First-principles data

orthorhombic Li2InGaSe2Te2 (Fmm2, #42) | r²SCAN | energy relative to the C2 order: 16.77 meV/atom
cubic TiPd7 (Fm-3m, #225), under 3 GPa | optPBE-vdW | calculated band gap: 0.0 eV
monoclinic Ag4Au5Cu (P2/m, #10) | GGA-PBEsol | elastic Debye temperature: 180.9 K
orthorhombic Co3Ni3Pt2 (Pmmm, #47) | GGA-PBEsol | net magnetic moment: 1.0 μB per atom
tetragonal MnCu5As (P4/mmm, #123), under 20 GPa | r²SCAN | density of states within about 0.2 eV of the Fermi level: 0.439 states/eV per atom | spin polarisation near the Fermi level: -21.35 % | largest spin moment on one atom: 3.874 μB
rhombohedral In3GaAl3P7 (R3m, #160), (0001)-plane biaxial strain: +1% | HSE06 | volume: 23 Å³ per atom
monoclinic Sc2CrMnCSi2 (Cm, #8), Cm ordered phase, 100% dissimilar pairs | PBEsol+DMFT | largest lasting moment of a d shell in the paramagnet: 0.690 μB | largest instantaneous moment of a d shell: 2.079 μB | mass enhancement of the quasiparticles: 1.518
hexagonal neptunium monophosphide (P63/mmc, #194) | r²SCAN (remark: doubtful: it relaxed to a cell whose proportions differ from the given one's by over 8%) | bulk modulus: 74 GPa
orthorhombic Hf3Pt (Cmcm, #63), using the Hf3Co cell parameters | r²SCAN+rVV10 | density of states within about 0.2 eV of the Fermi level: 0.993 states/eV per atom
rhombohedral In2Ga2N3As (R3m, #160) | MS0 | formation energy: 0.0 eV per atom
orthorhombic ordered Mg0.4Zn0.6S (Imm2, #44), uniaxial strain ∥ [010]: +0.5% | HSE06 | calculated smallest direct gap: 3.660 eV | energy relative to the unstrained cell: 0.072 meV/atom | uniaxial stress, positive in tension: 0.381 GPa
monoclinic Ti4Mo3 (Cm, #8), (010)-plane biaxial strain: +1% | GGA-PBEsol | volume: 16 Å³ per atom
rhombohedral LiGeP (R3m, #160) | GGA-PBEsol | volume: 18 Å³ per atom
Fe2CdSi (P4/mmm) | GGA-PBEsol | bulk modulus: 157 GPa
orthorhombic CoPtNi2Si5 (Imm2, #44) | HSE06 (remark: doubtful: it includes the strain energy of another functional's geometry) | formation energy: -0.3 eV per atom
trigonal CdCr2Si2O8 (P-3c1, #165) | PBE+U | formation energy: -2.4 eV per atom
cubic tungsten (Fd-3m, #227), (001)-plane biaxial strain: +0.75% | vdW-DF3-opt2 | density of states within about 0.2 eV of the Fermi level: 1.371 states/eV per atom | energy relative to the unstrained cell: 0.583 meV/atom | mean in-plane stress, positive in tension: 1.070 GPa
hexagonal RhCo6Pt (P-6m2, #187) | r²SCAN | elastic constant C13: 148.6 GPa | elastic constant C33: 417.2 GPa | elastic constant C44: 85.08 GPa | largest spin moment on one atom: 2.022 μB | Poisson's ratio (Hill average): 0.334 | longitudinal speed of sound in a polycrystal: 5.478 km/s
monoclinic FeCoPd4Pt10 (C2/m, #12) | HSE12s | density of states within about 0.4 eV of the Fermi level: 0.509 states/eV per atom | spin polarisation near the Fermi level: -20.83 % | largest spin moment on one atom: 3.919 μB
Zr4PdNi (I422) | r²SCAN | elastic constant C33: 176.9 GPa | elastic constant C44: 18.55 GPa | Poisson's ratio (Hill average): 0.457 | longitudinal speed of sound in a polycrystal: 4.311 km/s | transverse speed of sound in a polycrystal: 1.212 km/s | elastic Debye temperature: 153.6 K
tetragonal MoMn2Al5 (I4/mmm, #139) | HSE06 (remark: doubtful) | formation energy: -0.2 eV per atom
tetragonal SrCu2O2 (I41/amd, #141), uniaxial strain ∥ [110]: +1.5% | MACE-MPA-0+D3(BJ) (machine-learned potential) | volume: 15 Å³ per atom
Pd8SeS (P-4), +1.6% uniaxial strain along [100] | LAK | density of states within about 0.2 eV of the Fermi level: 0.483 states/eV per atom
tetragonal TiMo2Cu (P4mm, #99) | HSE06 (remark: doubtful: it includes the strain energy of another functional's geometry) | formation energy: 0.1 eV per atom